formula	space group	system	method	remark	result
electron-induced heterolytic cleavage GeClI2 → GeClI⁺ + I⁻ in the gas phase	-	-	CCSD(T)//ωB97X-D3(BJ)	not checked against measurements	thermochemical threshold at 0 K 7.36 eV
amorphous HfO2	-	reaction Hf-O + CH3OH → Hf-OCH3 + H-O of one molecule with one Hf-O bond, at one 2.17 Å bond picked as typical, with the attacked Hf bonded to 7 O, and the leaving O to 4 Hf at angles of 101°, 106° and 130° to the bond, before the molecule comes	r2SCAN+rVV10	a learned potential made the glass	net atomic charge on the attacked Hf (Bader) 2.66 e; partial charge (Bader) on the leaving O -1.31 e
bare RuAl(110)	-	surface Ru atom (bonded to 6 Al and 4 Ru, and to 2 C of the adsorbate; 0.2 Å above the adsorbate-free surface's top heavy atom) beside reacted tricarbonyl(2,3-dimethylbutadiene)ruthenium (split into C8H10O2Ru (on Al and Ru) and CO (on Ru)), coverage 1.00 per nm²	r2SCAN+rVV10	other products may be lower	distance from Ru to its nearest bonded Al neighbour 2.60 angstrom; longest Ru–Al bond 2.78 angstrom; smallest bonded Ru–Ru distance 2.92 angstrom; largest bonded Ru–Ru distance 3.16 angstrom; minimum Ru–C bond distance to the adsorbed species 1.98 angstrom; longest Ru–C bond length to the adsorbate 2.12 angstrom
As2CaPd2	I4/mmm, tetragonal	at the r2SCAN equilibrium geometry	LAK	-	areal ballistic conductance for transport normal to the (001) plane 0.611 ×10¹⁵ S/m²; areal ballistic conductance for transport normal to the (100) plane 0.464 ×10¹⁵ S/m²; areal ballistic conductance for transport normal to the (110) plane 0.472 ×10¹⁵ S/m²; areal ballistic conductance for transport normal to the (101) plane 0.491 ×10¹⁵ S/m²; areal ballistic conductance for transport normal to the (111) plane 0.479 ×10¹⁵ S/m²
clean TiN(100)	-	O atom (bonded to C; O-C 1.15 Å) of intact adsorbed W(CO)6, adsorbate coverage of 0.86 per nm²	r2SCAN on r2SCAN+rVV10 geometries	a charge-transfer final state, so the main line may lie higher	atoms-in-molecules (AIM) charge on O with the core vacancy present and its charge counted -0.74 e; change in adsorbate Bader electron population from the ground state to the core-hole state (overestimates electron transfer) 0.96
extra Ba atom in organosilicate low-k glass (SiCOH) with one methyl group bonded to each Si	-	E_F = E_CBM − E_g/2	PBEsol on r2SCAN geometries	not checked against measurements; the glass is a bond-switching model	energetically favoured charge state 2 e
Mo(110), with half a layer of O in threefold hollows (2×1)	-	recoil ejection of Mo from the surface, kick along the outward normal to the Mo atom, which has 10 Mo-Mo and 1 Mo-O bonds to the surface and lies 1.20 Å below the highest atom, 1.12 nm² cell at 0 K	PBEsol on r2SCAN geometries	the same calculation in r2SCAN missed its lab check on differences between elements' cohesive energies	energy to remove a neutral Mo atom to infinity without relaxation 9.35 eV
low quartz (O2Si)	-	Al(Si)-N(O) complex, charge +1, spin 1/2, about C1 symmetry, nucleus: O with 1 Si at 1.59 Å and 1 Al at 1.69 Å, 2.61 Å from the atom with the most spin	DFT-HSE06	-	¹⁷O HFC principal value A_ii (lowest in magnitude) -7.78 MHz; ¹⁷O HFC principal value A_ii (second largest in magnitude) -8.21 MHz; ¹⁷O A-tensor eigenvalue of largest magnitude -14.4 MHz; core correction A_1c to the ¹⁷O Fermi-contact hyperfine coupling 1.34 MHz
gaseous Rh(SiH3)(CO)4	-	name: tetracarbonyl(silyl)rhodium	r2SCAN-D4//ωB97X-D3(BJ)	not checked against measurements	vertical IP 9.03 eV; adiabatic ionisation energy 8.17 eV; adiabatic electron affinity 1.27 eV; anion vertical detachment energy 2.10 eV
amorphous phase of In-Ga-Zn-O with 1:3:6 cation stoichiometry	-	Zn atom (bonded to 4 O at 1.93 to 2.11 Å), pristine structure from quench run 3	HSE06 on r2SCAN geometries	such values missed their lab check; a learned potential made the glass	C_Q (e²qQ/h) of ⁶⁷Zn 21.9 MHz
periclase (MgO)	-	N(i), net charge -1 per defect, number density 1 x 10^20/cm^3, scattering by free charge carriers excluded	PBEsol (partly with r2SCAN force constants) + T-matrix and Boltzmann transport	the same calculation in r2SCAN missed its lab check on dopants that give free carriers; the defect's scattering is probably a little low; rough, as an atom is too loosely held to be harmonic	relative lowering of the 300 K lattice thermal conductivity 40 %; extra thermal resistivity at T = 300 K 12 m K/kW
elementary step WO2I2* + * → WOI2* + O* on W(110)	-	-	optB88-vdW//rev-vdW-DF2	this method puts whole depositions too far uphill	surface reaction energy ΔE, each adsorbate in its own cell -0.34 eV
gaseous WO2(OH)(OtBu)	-	name: (tert-butoxo)(hydroxo)dioxotungsten	ωB97M-V//ωB97X-D3(BJ)	-	weight of W-centered 5d orbitals in the relaxed anion's excess-electron orbital 62 %; weight of O-centered 2p orbitals in the relaxed anion's excess-electron orbital 16 %; weight of W-centered 6s orbitals in the relaxed anion's excess-electron orbital 11 %; RMS orbital radius of the additional electron in the relaxed negative ion 1.6 angstrom
amorphous InGaZnO4 of low density (4.75 g/cm³)	-	O atom (bonded to 1 In, 1 Ga and 1 Zn at 1.85 to 2.07 Å), defect-free, quenched sample 7	HSE06 on r2SCAN geometries	such values missed their lab check; a learned potential made the glass	¹⁷O NMR quadrupolar coupling parameter C_Q -4.94 MHz
Re7B3	P63mc	r2SCAN structure	r2SCAN with spin–orbit coupling + Boltzmann transport with a constant mean free path	the same calculation in r2SCAN missed its lab check	295 K Hall concentration (unsigned, from the mean Hall coefficient) 6.28 ×10²² cm⁻³; Hall mobility at 295 K divided by the mean free path in nm 0.589 cm2/V·s
adsorbate-free cubic-phase TaN(100) with structural distortion	-	C atom (bonded to H and 2 O, and to N of the surface) of intact adsorbed HCOOH, adsorbate coverage of 0.65 per nm²	RPBE ΔSCF on r2SCAN+rVV10 geometries	its lab check passed, but had no case like this; the thin slab distorts; the surface is metastable, as it has a lower form; the slab is probably too thin, so it may be 0.4 eV off; at best metastable, as a reacted form is lower	BE(C 1s) relative to the Fermi edge with single-line experimental calibration 288.57 eV
aqueous-phase [WO2(C2HO4)(C2H2O4)(OH)(H2O)]	-	distorted octahedral, singlet, ligand bound by 2 carboxyl O, protonated at carboxyl O ×3; ligand, in any protonation state: oxalate	B3LYP-D4/C-PCM with no outer waters	-	bond length r(O-H) at the H bearing the most positive charge 0.978 angstrom; ZPE 348.6 kJ/mol; CN(W) 6
EI fragmentation Mo(CO)4(NH3) + e⁻ → [NH3]⁺ + Mo(CO)4 + 2e⁻ (gas phase)	-	-	r2SCAN-D4//ωB97X-D3(BJ)	not checked against measurements	thermochemical threshold at 0 K 11.22 eV
bare Pt(111)	-	one impact of a neutral 4 eV Xe atom, incident at 45° from the normal, on a line that passes 1.09 Å from Pt at the top and 1.00 Å from Pt at the top, slab at 0 K, depths below the host's highest atom, negative above it	r2SCAN molecular dynamics	one trajectory, not a mean	ΔE_pot at 148.6 fs 1.82 eV; ΔE_pot at 178.6 fs 1.08 eV; ΔE_pot at 214.6 fs 1.14 eV; ΔE_pot at 250.6 fs 1.00 eV; ΔE_pot at 322.6 fs 0.73 eV; ΔE_pot at 358.6 fs 0.61 eV
an isolated pair of neutral Fe and Cd atoms	-	lowest electronic state found	scalar-relativistic r2SCAN	-	ΔE from the lowest to the next-lowest electronic configuration found at R = 0.9 Å 0.20 eV; ΔE from the lowest to the next-lowest electronic configuration found at R = 1 Å 0.08 eV; ΔE from the lowest to the next-lowest electronic configuration found at R = 1.1 Å 0.05 eV; ΔE from the lowest to the next-lowest electronic configuration found at R = 1.2 Å 0.09 eV; ΔE from the lowest to the next-lowest electronic configuration found at R = 1.3 Å 0.24 eV; ΔE from the lowest to the next-lowest electronic configuration found at R = 1.4 Å 0.16 eV
gas-phase reaction SbH2Br → SbH2 + Br	-	-	a collision-limit estimate on PBE0-D3(BJ)	not checked against measurements	upper-limit estimate of log10(k_∞ / s⁻¹) at T = 200 °C -13.5; upper-limit estimate of log10(k_∞ / s⁻¹) at T = 300 °C -8.4; upper-limit estimate of log10(k_∞ / s⁻¹) at T = 400 °C -4.8
wurtzite Al0.75Sc0.25N with Ca on 2.08% of the cation sites and O on 2.08% of the anion sites	-	stress-free, one quasi-random Al35Sc12CaN47O cell, single domain	DFT-HSE06	not checked against measurements	second-order elastic constant C11 322 GPa; second-order elastic constant C12 146 GPa; second-order elastic constant C13 129 GPa; second-order elastic constant C33 239 GPa; second-order elastic constant C44 103 GPa
clean bixbyite Y2O3(111)	-	ligand transfer O* + Hacac → O-H* + acac*, which hands acac to a top Y atom (originally bonded to 5 O), 1.94 nm² surface cell	r2SCAN+rVV10	-	length of the newly formed O-Y bond in the product 2.39 angstrom; length of the newly formed H-O bond in the product 0.97 angstrom
organosilicate glass (SiCOH) with CH3/Si = 1/3 (Si30C10O55H30 model)	-	one NO molecule, at rest in the lowest-energy site of one cell, centered 2.87 Å from the nearest atom of the pristine glass, shortest contact O–H 2.79 Å	r2SCAN+rVV10	the glass is a bond-switching model; the search can miss sites where the gas takes an electron or reacts	Bader charge q_mol of the molecule -0.01 e; fraction of the gas-phase spin moment remaining localized on the molecule 0.99; intramolecular bond length 1.166 angstrom; largest single-atom displacement of the glass network 0.13 angstrom; glass deformation energy E_def 0.00 eV